Relaxed structures from a DFT study of Au on Si's site next to interstitial Fe in Si (Fd-3m)

They can include metastable forms, forms that only their symmetry keeps from distorting, and reference structures, such as a clean host or a free molecule. Many lattices were held, and may come from another functional. Learned potentials proposed many of the starting structures, and made any amorphous part.

A supercell with the defect (1 Au, 1 Fe and 215 Si atoms, charge +1, net moment 2 μB), relaxed in HSE06:
217
Lattice="16.3327 0 0 0 0 16.3327 0 -16.3327 0" pbc="T T T"
Si 0.681 -15.654 0.676
Si 6.128 -15.65 0.682
Si 11.57 -15.65 0.673
Si 3.393 -12.931 0.678
Si 8.844 -12.925 0.671
Si 14.29 -12.928 0.672
Si 0.678 -10.21 0.676
Si 6.122 -10.208 0.679
Si 11.566 -10.201 0.666
Si 3.403 -7.487 0.682
Si 8.846 -7.483 0.676
Si 14.29 -7.488 0.681
Si 0.684 -4.77 0.689
Si 6.126 -4.763 0.681
Si 11.573 -4.758 0.675
Si 3.407 -2.045 0.688
Si 8.851 -2.04 0.679
Si 14.294 -2.042 0.68
Si 4.758 -14.289 2.038
Si 10.206 -14.287 2.027
Si 15.652 -14.288 2.032
Si 2.039 -11.566 2.04
Si 7.483 -11.567 2.036
Si 12.929 -11.559 2.022
Si 4.762 -8.846 2.042
Si 10.208 -8.842 2.034
Si 15.657 -8.838 2.033
Si 2.044 -6.127 2.047
Si 7.484 -6.124 2.041
Si 12.931 -6.113 2.043
Si 4.764 -3.406 2.046
Si 10.208 -3.404 2.039
Si 15.654 -3.401 2.043
Si 2.04 -0.681 2.042
Si 7.478 -0.685 2.032
Si 12.93 -0.677 2.035
Si 3.398 -15.652 3.402
Si 14.303 -15.659 3.391
Si 8.82 -15.634 3.375
Si 0.68 -12.936 3.4
Si 6.113 -12.922 3.395
Si 11.555 -12.906 3.38
Si 3.397 -10.206 3.401
Si 8.838 -10.197 3.391
Si 14.278 -10.183 3.377
Si 0.678 -7.482 3.405
Si 6.121 -7.483 3.402
Si 11.563 -7.472 3.395
Si 3.402 -4.764 3.408
Si 8.846 -4.76 3.403
Si 14.295 -4.749 3.413
Si 0.683 -2.043 3.404
Si 6.122 -2.04 3.403
Si 11.58 -2.044 3.397
Si 12.921 -14.284 4.709
Si 10.201 -11.554 4.748
Si 15.66 -11.524 4.718
Si 10.127 -0.728 4.701
Si 2.038 -14.29 4.77
Si 7.467 -14.286 4.754
Si 4.755 -11.565 4.76
Si 2.039 -8.845 4.762
Si 7.482 -8.84 4.761
Si 12.929 -8.827 4.752
Si 4.759 -6.127 4.765
Si 10.208 -6.116 4.764
Si 15.654 -6.116 4.767
Si 2.041 -3.401 4.768
Si 7.475 -3.41 4.762
Si 12.934 -3.379 4.789
Si 4.757 -0.68 4.764
Si 15.657 -0.676 4.763
Si 11.476 -15.659 6.006
Si 0.674 -15.66 6.136
Si 6.117 -15.648 6.122
Si 3.4 -12.93 6.126
Si 8.823 -12.903 6.097
Si 14.302 -12.891 6.084
Si 0.68 -10.206 6.129
Si 6.112 -10.198 6.117
Si 11.556 -10.185 6.101
Si 3.394 -7.484 6.125
Si 8.844 -7.478 6.121
Si 14.29 -7.477 6.124
Si 6.12 -4.767 6.127
Si 11.573 -4.756 6.13
Si 0.673 -4.749 6.132
Si 8.828 -2.055 6.14
Si 3.397 -2.039 6.13
Si 14.298 -1.988 6.163
Si 15.653 -14.246 7.439
Si 4.757 -14.292 7.488
Si 10.149 -14.272 7.466
Si 2.038 -11.575 7.486
Si 7.467 -11.559 7.48
Si 12.921 -11.516 7.478
Si 4.756 -8.843 7.484
Si 10.207 -8.833 7.483
Si 15.654 -8.836 7.483
Si 2.039 -6.119 7.487
Si 7.488 -6.12 7.486
Si 12.933 -6.118 7.489
Si 4.762 -3.404 7.489
Si 10.216 -3.397 7.491
Si 15.657 -3.382 7.512
Si 2.036 -0.689 7.506
Si 7.472 -0.678 7.485
Si 12.854 -0.609 7.459
Fe 12.805 -14.373 7.563
Si 6.117 -12.927 8.843
Si 3.399 -10.209 8.847
Si 8.82 -10.182 8.83
Si 0.683 -7.481 8.85
Si 6.128 -7.488 8.844
Si 11.569 -7.478 8.845
Si 14.294 -4.758 8.85
Si 3.403 -15.656 8.851
Si 8.838 -15.658 8.851
Si 0.674 -12.943 8.855
Si 11.478 -12.815 8.852
Si 14.303 -10.197 8.854
Si 3.432 -4.792 8.85
Si 8.851 -4.761 8.853
Si 0.744 -2.098 8.884
Si 6.122 -2.044 8.852
Si 11.575 -2.015 8.855
Au 14.454 -15.782 8.977
Si 12.855 -14.265 10.138
Si 2.036 -14.312 10.216
Si 7.473 -14.291 10.205
Si 4.758 -11.571 10.208
Si 15.657 -11.57 10.204
Si 2.041 -8.849 10.207
Si 7.478 -8.837 10.212
Si 12.93 -8.839 10.205
Si 4.779 -6.142 10.215
Si 10.213 -6.119 10.21
Si 15.654 -6.122 10.211
Si 2.092 -3.451 10.224
Si 7.485 -3.406 10.21
Si 12.952 -3.384 10.211
Si 4.761 -0.686 10.214
Si 10.195 -0.685 10.211
Si 10.128 -11.508 10.256
Si 15.794 -0.799 10.328
Si 11.574 -15.661 11.543
Si 14.298 -12.968 11.518
Si 0.745 -15.689 11.625
Si 6.122 -15.657 11.571
Si 3.397 -12.937 11.565
Si 8.827 -12.945 11.584
Si 0.682 -10.209 11.57
Si 6.122 -10.21 11.566
Si 11.58 -10.202 11.572
Si 3.407 -7.496 11.573
Si 8.853 -7.484 11.566
Si 14.293 -7.484 11.57
Si 0.692 -4.778 11.58
Si 6.132 -4.772 11.574
Si 11.577 -4.751 11.562
Si 3.419 -2.056 11.583
Si 14.33 -2.088 11.615
Si 8.84 -2.047 11.575
Si 4.762 -14.294 12.93
Si 10.215 -14.295 12.926
Si 15.657 -14.316 12.91
Si 2.041 -11.575 12.927
Si 7.475 -11.566 12.938
Si 12.933 -11.595 12.907
Si 4.766 -8.853 12.934
Si 10.209 -8.844 12.932
Si 15.654 -8.848 12.927
Si 2.048 -6.137 12.938
Si 7.493 -6.127 12.933
Si 12.933 -6.12 12.927
Si 4.778 -3.412 12.94
Si 10.213 -3.401 12.928
Si 7.483 -0.683 12.933
Si 12.951 -0.684 12.913
Si 15.667 -3.444 12.972
Si 2.091 -0.697 12.978
Si 3.431 -15.656 14.319
Si 8.85 -15.658 14.288
Si 14.294 -15.654 14.287
Si 0.672 -12.937 14.277
Si 6.12 -12.933 14.293
Si 11.573 -12.935 14.284
Si 3.401 -10.213 14.291
Si 8.848 -10.208 14.288
Si 14.294 -10.219 14.274
Si 0.682 -7.494 14.296
Si 6.126 -7.486 14.291
Si 11.573 -7.482 14.286
Si 3.406 -4.768 14.296
Si 8.853 -4.763 14.291
Si 14.295 -4.788 14.315
Si 0.693 -2.053 14.305
Si 6.132 -2.047 14.301
Si 11.575 -2.034 14.28
Si 2.039 -14.294 15.645
Si 7.488 -14.291 15.647
Si 12.933 -14.293 15.646
Si 10.209 -11.569 15.644
Si 15.653 -11.572 15.642
Si 12.932 -8.85 15.639
Si 10.211 -6.124 15.65
Si 12.935 -3.398 15.646
Si 10.212 -0.682 15.648
Si 15.655 -0.684 15.649
Si 4.759 -11.572 15.655
Si 2.044 -8.852 15.654
Si 7.484 -8.848 15.65
Si 4.765 -6.127 15.655
Si 15.658 -6.139 15.666
Si 2.048 -3.41 15.665
Si 7.494 -3.407 15.656
Si 4.779 -0.688 15.67

A supercell with the defect (1 Au, 1 Fe and 215 Si atoms, charge +1, net moment 4 μB), relaxed in HSE06:
217
Lattice="16.3327 0 0 0 0 16.3327 0 -16.3327 0" pbc="T T T"
Si 0.679 -15.656 0.677
Si 6.13 -15.651 0.683
Si 11.568 -15.651 0.676
Si 3.401 -12.93 0.67
Si 8.842 -12.926 0.669
Si 14.29 -12.929 0.674
Si 0.679 -10.208 0.675
Si 6.122 -10.207 0.678
Si 11.567 -10.203 0.669
Si 3.401 -7.485 0.683
Si 8.846 -7.484 0.677
Si 14.29 -7.489 0.683
Si 0.683 -4.769 0.69
Si 6.125 -4.764 0.684
Si 11.571 -4.762 0.68
Si 3.404 -2.045 0.69
Si 8.85 -2.042 0.684
Si 14.293 -2.043 0.681
Si 4.762 -14.288 2.033
Si 10.202 -14.287 2.026
Si 15.651 -14.289 2.034
Si 2.047 -11.564 2.031
Si 7.483 -11.567 2.035
Si 12.929 -11.561 2.026
Si 4.763 -8.845 2.041
Si 10.208 -8.843 2.036
Si 15.659 -8.836 2.033
Si 2.045 -6.123 2.047
Si 7.484 -6.124 2.042
Si 12.931 -6.115 2.047
Si 4.764 -3.404 2.048
Si 10.208 -3.406 2.042
Si 15.653 -3.4 2.046
Si 2.038 -0.681 2.044
Si 7.48 -0.685 2.038
Si 12.931 -0.677 2.036
Si 3.406 -15.652 3.395
Si 14.298 -15.657 3.397
Si 8.826 -15.635 3.382
Si 0.694 -12.939 3.387
Si 6.116 -12.923 3.392
Si 11.547 -12.906 3.379
Si 3.401 -10.204 3.401
Si 8.836 -10.196 3.392
Si 14.28 -10.184 3.378
Si 0.679 -7.478 3.406
Si 6.121 -7.481 3.402
Si 11.564 -7.475 3.397
Si 3.4 -4.758 3.41
Si 8.845 -4.761 3.406
Si 14.294 -4.747 3.419
Si 0.677 -2.039 3.408
Si 6.122 -2.039 3.406
Si 11.585 -2.047 3.398
Si 12.92 -14.271 4.706
Si 10.194 -11.556 4.75
Si 15.696 -11.511 4.702
Si 10.15 -0.722 4.705
Si 2.055 -14.287 4.758
Si 7.466 -14.288 4.753
Si 4.762 -11.562 4.759
Si 2.046 -8.836 4.76
Si 7.482 -8.837 4.761
Si 12.929 -8.831 4.756
Si 4.761 -6.12 4.765
Si 10.209 -6.116 4.766
Si 15.654 -6.115 4.77
Si 2.036 -3.397 4.771
Si 7.479 -3.404 4.765
Si 12.935 -3.374 4.798
Si 4.755 -0.681 4.766
Si 15.656 -0.667 4.772
Si 11.474 -15.645 6.041
Si 14.311 -12.857 6.046
Si 0.685 -15.638 6.121
Si 6.116 -15.65 6.123
Si 3.407 -12.926 6.122
Si 8.813 -12.904 6.097
Si 0.693 -10.195 6.133
Si 6.115 -10.193 6.119
Si 11.55 -10.188 6.102
Si 3.399 -7.476 6.127
Si 8.844 -7.476 6.123
Si 14.29 -7.478 6.125
Si 6.12 -4.761 6.13
Si 11.573 -4.755 6.133
Si 0.67 -4.747 6.136
Si 3.39 -2.034 6.134
Si 8.837 -2.049 6.14
Si 14.298 -1.977 6.178
Si 15.649 -14.251 7.426
Si 4.758 -14.291 7.488
Si 10.128 -14.277 7.467
Fe 12.892 -14.286 7.45
Si 2.049 -11.568 7.484
Si 7.465 -11.557 7.481
Si 12.925 -11.519 7.465
Si 4.758 -8.837 7.485
Si 10.204 -8.834 7.484
Si 15.653 -8.838 7.485
Si 2.037 -6.117 7.489
Si 7.486 -6.12 7.487
Si 12.933 -6.119 7.491
Si 4.755 -3.402 7.49
Si 10.211 -3.401 7.493
Si 15.655 -3.379 7.517
Si 2.026 -0.677 7.503
Si 7.47 -0.682 7.484
Si 12.847 -0.603 7.482
Si 3.4 -15.653 8.85
Si 0.675 -12.937 8.83
Si 6.117 -12.927 8.844
Si 11.497 -12.873 8.84
Si 3.405 -10.204 8.848
Si 8.832 -10.195 8.831
Si 6.131 -7.489 8.846
Si 11.568 -7.48 8.847
Si 8.827 -15.663 8.856
Si 14.299 -10.204 8.853
Si 0.682 -7.482 8.851
Si 3.423 -4.788 8.853
Si 8.847 -4.763 8.856
Si 14.291 -4.758 8.853
Si 0.728 -2.076 8.889
Si 6.118 -2.045 8.852
Si 11.567 -2.018 8.865
Au 14.443 -15.755 8.951
Si 2.025 -14.309 10.206
Si 7.47 -14.291 10.208
Si 12.853 -14.317 10.16
Si 4.757 -11.572 10.209
Si 15.653 -11.583 10.195
Si 10.162 -11.527 10.243
Si 2.039 -8.851 10.208
Si 7.484 -8.845 10.212
Si 12.931 -8.841 10.205
Si 4.775 -6.143 10.215
Si 10.211 -6.123 10.212
Si 15.653 -6.122 10.212
Si 2.081 -3.438 10.223
Si 7.478 -3.408 10.211
Si 12.947 -3.387 10.217
Si 4.759 -0.684 10.212
Si 10.182 -0.69 10.219
Si 15.752 -0.783 10.332
Si 14.297 -12.987 11.512
Si 0.738 -15.69 11.619
Si 6.118 -15.657 11.573
Si 11.557 -15.675 11.565
Si 3.39 -12.939 11.56
Si 8.838 -12.946 11.575
Si 0.676 -10.216 11.565
Si 6.124 -10.212 11.566
Si 11.585 -10.207 11.572
Si 3.405 -7.498 11.574
Si 8.853 -7.489 11.569
Si 14.293 -7.485 11.57
Si 0.69 -4.776 11.58
Si 6.128 -4.775 11.575
Si 11.574 -4.755 11.565
Si 3.418 -2.054 11.583
Si 8.83 -2.052 11.58
Si 14.324 -2.094 11.626
Si 4.756 -14.293 12.928
Si 10.206 -14.297 12.936
Si 15.657 -14.319 12.914
Si 2.037 -11.576 12.925
Si 7.482 -11.568 12.932
Si 12.935 -11.603 12.904
Si 4.766 -8.855 12.933
Si 15.652 -8.852 12.925
Si 10.211 -8.849 12.932
Si 2.047 -6.136 12.937
Si 7.492 -6.13 12.933
Si 12.931 -6.123 12.929
Si 4.775 -3.413 12.941
Si 10.209 -3.404 12.931
Si 7.476 -0.685 12.938
Si 12.944 -0.693 12.927
Si 15.664 -3.449 12.977
Si 2.087 -0.696 12.973
Si 3.427 -15.656 14.317
Si 8.843 -15.661 14.293
Si 14.291 -15.656 14.289
Si 0.672 -12.938 14.279
Si 6.122 -12.934 14.286
Si 11.573 -12.938 14.286
Si 3.399 -10.213 14.288
Si 8.849 -10.21 14.288
Si 14.295 -10.225 14.273
Si 0.681 -7.494 14.294
Si 6.125 -7.487 14.291
Si 11.573 -7.486 14.287
Si 3.404 -4.768 14.296
Si 8.85 -4.766 14.293
Si 14.292 -4.792 14.319
Si 0.691 -2.053 14.304
Si 6.128 -2.049 14.305
Si 11.569 -2.041 14.29
Si 2.038 -14.294 15.646
Si 7.484 -14.291 15.647
Si 12.933 -14.295 15.649
Si 4.764 -11.569 15.646
Si 10.21 -11.569 15.645
Si 15.654 -11.574 15.644
Si 12.933 -8.854 15.639
Si 7.484 -8.848 15.65
Si 15.653 -0.687 15.649
Si 2.044 -8.85 15.652
Si 4.765 -6.126 15.655
Si 10.21 -6.126 15.651
Si 15.658 -6.14 15.668
Si 2.047 -3.409 15.665
Si 7.492 -3.408 15.659
Si 12.932 -3.404 15.652
Si 4.775 -0.687 15.671
Si 10.209 -0.684 15.653
